Calculated properties

Formula; Symmetry; Method; Frequency of the lowest Γ-point optical mode (negative values denote imaginary frequencies) [cm^-1]
ordered CdS0.5Se0.5; I-42d; PET-OMat-S (machine-learned potential); 45.90